DFT results

When HfSi2O6 (C2/c, No. 15) is calculated with an optimally tuned hybrid (PBE-based, with a spin-orbit correction), the calculated E_g^dir − E_g (optimally tuned hybrid) is 0.06 eV. When GaLa2N3 (C2/c, No. 15) is calculated with an optimally tuned hybrid (PBE-based, with a spin-orbit correction), the calculated E_g^dir − E_g (optimally tuned hybrid) is 0.13 eV. We ran an optimally tuned hybrid (PBE-based, with a spin-orbit correction) on rutile GeO2 and found that its calculated E_g^dir − E_g (optimally tuned hybrid) is 0.00 eV. When GaInZnO4 (R3m, No. 160) is calculated with an optimally tuned hybrid (PBE-based, with a spin-orbit correction), the calculated E_g^dir − E_g (optimally tuned hybrid) is 0.00 eV. When GaNaTe2 (I4/mcm, No. 140) is calculated with an optimally tuned hybrid (PBE-based, with a spin-orbit correction), the calculated E_g^dir − E_g (optimally tuned hybrid) is 0.30 eV. When Sr2BN2I (P21/m, No. 11) is calculated with an optimally tuned hybrid (PBE-based, with a spin-orbit correction), the calculated E_g^dir − E_g (optimally tuned hybrid) is 0.14 eV. We ran an optimally tuned hybrid (PBE-based, with a spin-orbit correction) on SiSe (Cmc21, No. 36) and found that its calculated E_g^dir − E_g (optimally tuned hybrid) is 0.10 eV. We ran an optimally tuned hybrid (PBE-based, with a spin-orbit correction) on NaGe2N3 (Cmc21, No. 36) and found that its calculated E_g^dir − E_g (optimally tuned hybrid) is 0.13 eV. We ran an optimally tuned hybrid (PBE-based, with a spin-orbit correction) on CsCl-type TlI (Pm-3m) and found that its calculated E_g^dir − E_g (optimally tuned hybrid) is 0.96 eV. We ran an optimally tuned hybrid (PBE-based, with a spin-orbit correction) on α-As4S4 and found that its calculated E_g^dir − E_g (optimally tuned hybrid) is 0.21 eV. When SnAu2BaS4 (C2221, No. 20) is calculated with an optimally tuned hybrid (PBE-based, with a spin-orbit correction), the calculated E_g^dir − E_g (optimally tuned hybrid) is 0.35 eV. We ran an optimally tuned hybrid (PBE-based, with a spin-orbit correction) on Y3O4Cl (Cmcm, No. 63) and found that its calculated E_g^dir − E_g (optimally tuned hybrid) is 0.00 eV. We ran an optimally tuned hybrid (PBE-based) on C2F6 (C2/m, No. 12) and found that its calculated E_g^dir − E_g (optimally tuned hybrid) is 0.77 eV, its tuned percentage of short-range HF exchange is 47.2 % and its spread of the Wannier function used for tuning is 1.03 Å². When Mo2MgO7 (P21/c, No. 14) is calculated with an optimally tuned hybrid (PBE-based, with a spin-orbit correction), the calculated E_g^dir − E_g (optimally tuned hybrid) is 0.00 eV. We ran an optimally tuned hybrid (PBE-based) on TaHoO4 (P2/c, No. 13) (remark: 4f levels left out) and found that its calculated E_g^dir − E_g (optimally tuned hybrid) is 0.41 eV, its tuned percentage of short-range HF exchange is 25.5 % and its spread of the Wannier function used for tuning is 1.11 Å². When wolframite-type NbScO4 is calculated with an optimally tuned hybrid (PBE-based, with a spin-orbit correction), the calculated E_g^dir − E_g (optimally tuned hybrid) is 0.03 eV.